## NaTaN2 in R-3m
r2SCAN+rVV10 results
elongation of the equilibrium shape: 1
flatness of the equilibrium shape: 1.05
share of the equilibrium shape on its main form of face: 85 %
mean surface energy of the equilibrium shape: 1.16 J/m²
formation energy of a 5 nm particle: -1.041 eV per atom
sphericity of the equilibrium shape: 0.84

## B8 AlP
DFT (r2SCAN) results
elongation of the equilibrium shape: 1.01
flatness of the equilibrium shape: 1
share of the equilibrium shape on its main form of face: 44 %
mean surface energy of the equilibrium shape: 0.78 J/m²
formation energy of a 5 nm particle: -0.338 eV per atom
sphericity of the equilibrium shape: 0.95

## Sc<sub>2</sub>InC MAX phase
DFT (r2SCAN) results
elongation of the equilibrium shape: 1.2
flatness of the equilibrium shape: 1
share of the equilibrium shape on its main form of face: 40 %
mean surface energy of the equilibrium shape: 1.297 J/m²
formation energy of a 5 nm particle: -0.483 eV per atom
sphericity of the equilibrium shape: 0.92

## tetragonal Mo<sub>2</sub>MnB<sub>2</sub> in P4/mbm, no. 127
DFT (r2SCAN) results
elongation of the equilibrium shape: 1.03
flatness of the equilibrium shape: 1
mean surface energy of the equilibrium shape: 3.14 J/m²
formation energy of a 5 nm particle: -0.235 eV per atom

## tetragonal Zr<sub>2</sub>CuSb<sub>3</sub> in P-4m2, no. 115
r2SCAN+rVV10 results
remark: with most of the surface rearranged
elongation of the equilibrium shape: 1
flatness of the equilibrium shape: 1.25
share of the equilibrium shape on its main form of face: 35 %
mean surface energy of the equilibrium shape: 1.12 J/m²
formation energy of a 5 nm particle: -0.348 eV per atom
sphericity of the equilibrium shape: 0.92

## tetragonal Fe<sub>8</sub>Ga in I4/mmm, no. 139
DFT (r2SCAN) results
elongation of the equilibrium shape: 1.01
flatness of the equilibrium shape: 1
mean surface energy of the equilibrium shape: 2.269 J/m²
formation energy of a 5 nm particle: 0.168 eV per atom
sphericity of the equilibrium shape: 0.97

## orthorhombic ordered Ba<sub>1.5</sub>Ca<sub>1.5</sub>MoN<sub>4</sub> in P2<sub>1</sub>2<sub>1</sub>2<sub>1</sub>, no. 19
DFT (r2SCAN) results
elongation of the equilibrium shape: 1.03
flatness of the equilibrium shape: 1.22
share of the equilibrium shape on its main form of face: 51 %
mean surface energy of the equilibrium shape: 0.77 J/m²
formation energy of a 5 nm particle: -1.036 eV per atom
sphericity of the equilibrium shape: 0.86

## trigonal Eu<sub>2</sub>H<sub>3</sub>I in P-3m1, no. 164
r2SCAN+rVV10 results
elongation of the equilibrium shape: 1.04
flatness of the equilibrium shape: 1
mean surface energy of the equilibrium shape: 0.58 J/m²
formation energy of a 5 nm particle: -0.948 eV per atom
sphericity of the equilibrium shape: 0.904

## tetragonal LiRuP in P4/nmm, no. 129
DFT (r2SCAN) results
elongation of the equilibrium shape: 1
flatness of the equilibrium shape: 3.14
share of the equilibrium shape on its main form of face: 59 %
mean surface energy of the equilibrium shape: 0.94 J/m²
formation energy of a 5 nm particle: -0.637 eV per atom
sphericity of the equilibrium shape: 0.75

## tetragonal CuZn<sub>2</sub>GaTe<sub>4</sub> in I-42m, no. 121
r2SCAN+rVV10 results
elongation of the equilibrium shape: 1.03
flatness of the equilibrium shape: 1
share of the equilibrium shape on its main form of face: 60 %
mean surface energy of the equilibrium shape: 0.486 J/m²
formation energy of a 5 nm particle: -0.313 eV per atom
sphericity of the equilibrium shape: 0.91

## Na14AuCd in P4/mmm
r2SCAN+rVV10 results
remark: with most of the surface rearranged
elongation of the equilibrium shape: 1
flatness of the equilibrium shape: 1.002
mean surface energy of the equilibrium shape: 0.29 J/m²
formation energy of a 5 nm particle: 0.052 eV per atom
sphericity of the equilibrium shape: 0.96

## tetragonal AgIn<sub>3</sub>Sb<sub>2</sub>Te<sub>2</sub> in P-4m2, no. 115
r2SCAN+rVV10 results
elongation of the equilibrium shape: 1
flatness of the equilibrium shape: 1.67
share of the equilibrium shape on its main form of face: 36 %
mean surface energy of the equilibrium shape: 0.43 J/m²
formation energy of a 5 nm particle: -0.133 eV per atom
sphericity of the equilibrium shape: 0.89

## hexagonal KSc<sub>3</sub>Se<sub>4</sub> in P6<sub>3</sub>/mmc, no. 194
r2SCAN+rVV10 results
elongation of the equilibrium shape: 1
flatness of the equilibrium shape: 1.21
share of the equilibrium shape on its main form of face: 26 %
mean surface energy of the equilibrium shape: 0.782 J/m²
formation energy of a 5 nm particle: -1.720 eV per atom
sphericity of the equilibrium shape: 0.95

## Hf6N in P-31m
r2SCAN+rVV10 results
elongation of the equilibrium shape: 1.11
flatness of the equilibrium shape: 1
share of the equilibrium shape on its main form of face: 29 %
mean surface energy of the equilibrium shape: 2.31 J/m²
formation energy of a 5 nm particle: -0.270 eV per atom
sphericity of the equilibrium shape: 0.96

## orthorhombic Sc<sub>5</sub>In<sub>2</sub>Bi<sub>2</sub> in Cmce, no. 64
DFT (r2SCAN) results
elongation of the equilibrium shape: 1.03
flatness of the equilibrium shape: 1.38
share of the equilibrium shape on its main form of face: 32 %
mean surface energy of the equilibrium shape: 0.94 J/m²
formation energy of a 5 nm particle: -0.479 eV per atom
sphericity of the equilibrium shape: 0.92

## zinc-blende MgTe
r2SCAN+rVV10 results
elongation of the equilibrium shape: 1
flatness of the equilibrium shape: 1
share of the equilibrium shape on its main form of face: 99 %
mean surface energy of the equilibrium shape: 0.472 J/m²
formation energy of a 5 nm particle: -0.899 eV per atom
sphericity of the equilibrium shape: 0.91

## tetragonal ordered In<sub>0.5</sub>Ga<sub>0.5</sub>Bi in I-42d, no. 122
r2SCAN+rVV10 results
elongation of the equilibrium shape: 1
flatness of the equilibrium shape: 1.023
share of the equilibrium shape on its main form of face: 47 %
mean surface energy of the equilibrium shape: 0.48 J/m²
formation energy of a 5 nm particle: 0.118 eV per atom
sphericity of the equilibrium shape: 0.94

## FeCo7 in P-6m2
DFT (r2SCAN) results
elongation of the equilibrium shape: 1.04
flatness of the equilibrium shape: 1
mean surface energy of the equilibrium shape: 2.29 J/m²
formation energy of a 5 nm particle: 0.241 eV per atom
sphericity of the equilibrium shape: 0.96
share of the equilibrium shape on {0001}: 12 %

## tetragonal PbTe<sub>2</sub> in I4/mcm, no. 140
r2SCAN+rVV10 results
elongation of the equilibrium shape: 1
flatness of the equilibrium shape: 1.178
share of the equilibrium shape on its main form of face: 58 %
mean surface energy of the equilibrium shape: 0.35 J/m²
formation energy of a 5 nm particle: -0.183 eV per atom
sphericity of the equilibrium shape: 0.94

## hexagonal Nb<sub>3</sub>Te<sub>4</sub> in P6<sub>3</sub>/m, no. 176
r2SCAN+rVV10 results
elongation of the equilibrium shape: 1.29
flatness of the equilibrium shape: 1
share of the equilibrium shape on its main form of face: 45 %
mean surface energy of the equilibrium shape: 0.72 J/m²
formation energy of a 5 nm particle: -0.411 eV per atom
sphericity of the equilibrium shape: 0.94

## tetragonal LiYbO<sub>2</sub> in I4<sub>1</sub>/amd, no. 141
DFT (r2SCAN) results
elongation of the equilibrium shape: 1
flatness of the equilibrium shape: 1.2
mean surface energy of the equilibrium shape: 0.90 J/m²
formation energy of a 5 nm particle: -2.820 eV per atom
sphericity of the equilibrium shape: 0.89

## orthorhombic HfTaC in Pnma, no. 62
DFT (r2SCAN) results
elongation of the equilibrium shape: 1.1
flatness of the equilibrium shape: 1.063
share of the equilibrium shape on its main form of face: 39 %
mean surface energy of the equilibrium shape: 2.66 J/m²
formation energy of a 5 nm particle: -0.364 eV per atom
sphericity of the equilibrium shape: 0.94

## orthorhombic ZrP<sub>4</sub>O<sub>12</sub> in Pbcn, no. 60
DFT (r2SCAN) results
elongation of the equilibrium shape: 1.107
flatness of the equilibrium shape: 1.19
mean surface energy of the equilibrium shape: 0.78 J/m²
formation energy of a 5 nm particle: -2.466 eV per atom

## orthorhombic Hf<sub>3</sub>Ni<sub>4</sub>Ge<sub>4</sub> in Immm, no. 71
DFT (r2SCAN) results
elongation of the equilibrium shape: 1.01
flatness of the equilibrium shape: 1.17
share of the equilibrium shape on its main form of face: 54.1 %
mean surface energy of the equilibrium shape: 1.78 J/m²
formation energy of a 5 nm particle: -0.476 eV per atom
sphericity of the equilibrium shape: 0.93